Calculated properties

the first transition state in the aqueous cleavage of the Si-O bond of SiF3-OGe(OH)3 (a cluster model of SiGe's oxide) by H3PO4, 3 further explicit waters, etchant at 1 mol/L, associative path; at this point: Si-O forms by ωB97M-V/SMD//B3LYP-D4 → Wiberg bond order (WBO) of the silicon–oxygen bond to the leaving group 0.79, IAO atomic charge at the Si centre 2.07 e, q_IAO(leaving O) -0.98 e, Si-O WBO (bond being formed) 0.21
first intermediate in the aqueous cleavage of the Si-O bond of SiF3-OSiH3 (a cluster model of SiO2) by water (helped by HF), 3 further explicit waters, etchant at 1 mol/L, associative path; at this point: adduct by ωB97M-V/SMD//B3LYP-D4 → Wiberg bond order (WBO) of the silicon–oxygen bond to the leaving group 0.67, IAO atomic charge at the Si centre 2.03 e, q_IAO(leaving O) -1.01 e
second intermediate in the aqueous cleavage of the Si-O bond of Si(OH)3-OB(OH)3⁻ (a cluster model of borosilicate glass) by water (helped by H3PO4), 3 further explicit waters, etchant at 1 mol/L, associative path; at this point: adduct by ωB97M-V/SMD//B3LYP-D4 → Wiberg bond order (WBO) of the silicon–oxygen bond to the leaving group 0.36, IAO atomic charge at the Si centre 1.88 e, q_IAO(leaving O) -0.72 e
fourth transition state in the aqueous cleavage of the Si-O bond of SiF3-OSiH3 (a cluster model of SiO2) by OH⁻, 3 further explicit waters, etchant at 1 mol/L, associative path; at this point: Si-O breaks by ωB97M-V/SMD//B3LYP-D4 → Wiberg bond order (WBO) of the silicon–oxygen bond to the leaving group 0.18, IAO atomic charge at the Si centre 1.96 e, q_IAO(leaving O) -0.87 e
first transition state in the aqueous cleavage of the Si-O bond of Si(C3H7)(OH)2-OSiH3 (a cluster model of a low-k film or a silane's monolayer) by F⁻, 3 further explicit waters, etchant at 1 mol/L, associative path; at this point: Si-F forms by ωB97M-V/SMD//B3LYP-D4 → Wiberg bond order (WBO) of the silicon–oxygen bond to the leaving group 0.65, IAO atomic charge at the Si centre 1.79 e, q_IAO(leaving O) -1.02 e, Si-F WBO (bond being formed) 0.20
first intermediate in the aqueous cleavage of the Si-O bond of SiF3-OSiH3 (a cluster model of SiO2) by HF with H3O⁺, 3 further explicit waters, etchant at 1 mol/L, its parts already together, associative path; at this point: adduct by ωB97M-V/SMD//B3LYP-D4 → Wiberg bond order (WBO) of the silicon–oxygen bond to the leaving group 0.65, IAO atomic charge at the Si centre 2.06 e, q_IAO(leaving O) -0.99 e
the second transition state in the aqueous cleavage of the Si-O bond of Si(OSi(OH)3)2F-OSi(OH)3 (a cluster model of SiO2) by HF2⁻, 3 further explicit waters, etchant at 1 mol/L, associative path; at this point: H transfer by ωB97M-V/SMD//B3LYP-D4 → Wiberg bond order (WBO) of the silicon–oxygen bond to the leaving group 0.41, IAO atomic charge at the Si centre 1.98 e, q_IAO(leaving O) -0.91 e
second transition state in the aqueous cleavage of the Si-O bond of Si(CH3)2F-OSiH3 (a cluster model of a low-k organosilicate) by F⁻, 3 further explicit waters, etchant at 1 mol/L, associative path; at this point: Si-O breaks by ωB97M-V/SMD//B3LYP-D4 → Wiberg bond order (WBO) of the silicon–oxygen bond to the leaving group 0.10, IAO atomic charge at the Si centre 1.81 e, q_IAO(leaving O) -1.04 e
intermediate in the aqueous cleavage of the Si-O bond of Si(CH3)(OH)2-OH (a cluster model of a low-k organosilicate) by F⁻, 3 further explicit waters, etchant at 1 mol/L, associative path; at this point: adduct by ωB97M-V/SMD//B3LYP-D4 → Wiberg bond order (WBO) of the silicon–oxygen bond to the leaving group 0.51, IAO atomic charge at the Si centre 1.82 e, q_IAO(leaving O) -0.86 e, Wiberg bond order of the new Si–F bond 0.44
the second transition state in the aqueous cleavage of the Si-O bond of SiF3-OSi(OH)3 (a cluster model of SiO2) by F⁻ with NH4⁺, 3 further explicit waters, etchant at 1 mol/L, its parts already together, associative path; at this point: Si-O forms by ωB97M-V/SMD//B3LYP-D4 → Wiberg bond order (WBO) of the silicon–oxygen bond to the leaving group 0.61, IAO atomic charge at the Si centre 2.03 e, q_IAO(leaving O) -1.02 e, Si-O WBO (bond being formed) 0.08
third transition state in the aqueous cleavage of the Si-O bond of Si(OH)2-O in the ring Si(OH)2O(Si(OH)2O)2 (a cluster model of strained SiO2) by acid hydrolysis with H3O⁺, 3 further explicit waters, etchant at 1 mol/L, associative path; at this point: Si-O breaks and H transfer by ωB97M-V/SMD//B3LYP-D4 → Wiberg bond order (WBO) of the silicon–oxygen bond to the leaving group 0.21, IAO atomic charge at the Si centre 1.93 e, q_IAO(leaving O) -0.86 e
transition state 3 of the Si(OSiH3)F2-OSiH3 + H2F3⁻ reaction in water (Si–O scission pathway, cluster model of SiO2), 3 further explicit waters, etchant at 1 mol/L, associative path; at this point: H transfer by ωB97M-V/SMD//B3LYP-D4 → Wiberg bond order (WBO) of the silicon–oxygen bond to the leaving group 0.44, IAO atomic charge at the Si centre 1.95 e, q_IAO(leaving O) -0.92 e